According to DFT-r2SCAN, Ga substituting for Zn in MgRhZn (I4mm) (1 in 9) has a density of states within about 0.4 eV of the Fermi level of 0.274 states/eV per atom.
According to HISS, Al3Ga2O8 (C2/m) has a density of states within about 0.4 eV of the Fermi level of 0.288 states/eV per atom.
According to HISS, Sr4Sb2N (I4/mmm) has a theoretical band gap of 0.00 eV.
According to MS0, gallium replacing copper (GaCu) in Sn3Cu2AuPd6 (Pmmm) (25% Ga substitution) has a density of states within about 0.4 eV of the Fermi level of 0.414 states/eV per atom.
At the DFT-HSE06 level, K2HOCl (P21/m) shows a lattice constant a of 6.533 Å, a lattice constant b of 4.214 Å, a lattice constant c of 8.241 Å, a density of 2.005 g/cm³, a mean distance to the nearest neighbour of 2.042 Å and a β of the conventional cell of 107.4 °.
At the DFT-PBEsol level, Mn4Fe4PdPtNi2 (Cm) (remark: doubtful) shows a density of states within about 0.4 eV of the Fermi level of 1.163 states/eV per atom, a spin polarisation near the Fermi level of -8.63 %, a largest spin moment on one atom of 2.339 μB and an energy of mixing from Mn2Fe2PtNi and Mn2Fe2PdNi in the Amm2 structure of -1.980 meV/atom.
According to r²SCAN+D3(BJ), Au3F8 (P21/c) has a density of states within about 0.4 eV of the Fermi level of 0.255 states/eV per atom.
At the HISS level, the (10-10) surface of Ru5Rh (R32) (5.4 Å film) (remark: doubtful: it includes the strain energy of another functional's geometry) shows a surface energy of 3.67 J/m2.
According to DFT-r2SCAN, indium replacing tin (InSn) in SnGe3 (I-42d) (1/8 substitution) has a lattice constant a of 5.905 Å, a lattice constant c of 11.77 Å, a mean distance from the doped site to its 4 nearest neighbours of 2.619 Å and a change in volume per atom of -0.080 %.
At the OFR2 level, Cd substituting for Mg (next to 6 Mg, 4 Sr and 2 Zn) in SrMg4Zn (Pmma) (1 in 16) (remark: doubtful: it includes the strain energy of another functional's geometry) shows a substitution energy of -0.27 eV.
According to PET-MAD-S 1.6 (machine-learned potential), the (100) facet of Ga2InAs2Sb (Imm2) (4.2 Å thin film) has a surface energy of 0.45 J/m2.
According to DFT (LDA), TaMnPt2 (I4/mmm) (remark: doubtful: it includes the strain energy of another functional's geometry) has an energy of formation of -0.52 eV/atom.
According to PET-OMAD-S (machine-learned potential), Ta2AgNaN4 (I-4) has a bulk modulus of 98 GPa.
According to DFT-HSE06, the (110) facet of Bi2MgSr2 (Cmc21) (18.8 Å thin film) has a theoretical band gap of 0.82 eV.
According to DFT-r2SCAN, magnesium replacing indium (MgIn) in Al3InAu2 (P-4m2) (1/4 substitution) has a lattice constant a of 4.338 Å, a lattice constant c of 6.153 Å, a mean distance from the doped site to its 10 nearest neighbours of 2.907 Å and a change in volume per atom of -0.660 %.
According to DFT-PBEsol, the (001) facet of Mo8WTa3 (Immm) (4.8 Å thin film) has a surface energy of 3.87 J/m2.
At the PET-OMat-S (machine-learned potential) level, ZnRh3La2 (P63/mmc) shows a bulk modulus of 106 GPa.
At the MVS level, Ag5SrSe4 (Immm) shows a theoretical band gap of 0.00 eV.
According to DFT-PBEsol, the (110) surface of V2Mo (I4/mmm) (12.8 Å film) has a density of states within about 0.2 eV of the Fermi level of 1.166 states/eV per atom.
According to r²SCAN+SOC, sulfur replacing arsenic (SAs) (site 6 of 8) in Al3InB4As8 (Cm) (1/24 substitution) (remark: doubtful: it includes the strain energy of another functional's geometry) has a substitution energy of 0.81 eV.
At the DFT-r2SCAN level, iron replacing silicon (FeSi) in Cu2SiS3 (Cmc21) (1/6 substitution) (remark: doubtful: the moment doesn't fit the electron count, so bands are partly filled on this k-mesh) shows a net spin moment of the cell of 4.151 μB and a largest spin moment on one atom of 3.441 μB.
According to DFT (LDA), a neutral vacancy on the rubidium sublattice (VRb) in In2ScRbCl6 (R3) (vs. pure elements, 40 atoms/cell) (remark: doubtful: it includes the strain energy of another functional's geometry) has a defect formation energy of 3.72 eV.
At the DFT-r2SCAN level, zirconium replacing chromium (ZrCr) in C15 Cr2Nb (1/16 substitution) shows a substitution energy of 1.13 eV.
According to DFT-r2SCAN, the (100) facet of In2PSb (C2) (10.9 Å thin film) has a surface energy of 0.55 J/m2.
According to DFT-HSE06, Re substituting for Sn in chalcopyrite CdSnP2 (I-42d) (1 in 10) has a theoretical widest gap near the Fermi level of 0.958 eV, a theoretical gap between filled and empty levels of 0.958 eV, a net spin moment of the cell of 1 μB and a largest spin moment on one atom of 0.506 μB. In experiments on undoped CdSnP2 (chalcopyrite, I-42d), the band gap is 1.17 eV (298 K, direct).
According to DFT (LDA), the (100) surface of AgIn5Sb (I4mm) (4.9 Å film) (remark: doubtful: the cell's symmetry or starting geometry may have kept it from a lower structure) has a work function of 4.13 eV.
According to DFT-PBEsol, the (110) facet of chalcopyrite ZnSiSb2 (10.7 Å thin film) has a theoretical band gap of 0.19 eV.
According to DFT-r2SCAN, CoTeO3 (Pnma) (remark: not the ground state) has a net moment of 0.60 μB/atom.
At the DFT-PBEsol level, WLuBa2O6 (Fm-3m) shows a density of states within about 0.2 eV of the Fermi level of 0.276 states/eV per atom, a shear modulus (Hill average) of 86.42 GPa, a Young's modulus (Hill average) of 219.7 GPa, an elastic constant C11 of 321.6 GPa, an elastic constant C12 of 78.93 GPa and an elastic constant C44 of 68.67 GPa.
At the DFT-HSE06 level, a neutral vacancy on the silver sublattice (VAg) in Al5AgNi4 (P4/mmm) (vs. pure elements, 40 atoms/cell) (remark: doubtful: it includes the strain energy of another functional's geometry) shows a defect formation energy of 0.59 eV.
At the DFT-r2SCAN level, the (010) facet of Sn3InIr2Ca2 (Cm) (4.3 Å thin film) shows a surface energy of 1.01 J/m2.
According to DFT-PBEsol, selenium replacing tellurium (SeTe) (5-fold site) in a sheet of InSbTe2 (1/16 substitution) has a density of states within about 0.4 eV of the Fermi level of 0.301 states/eV per atom.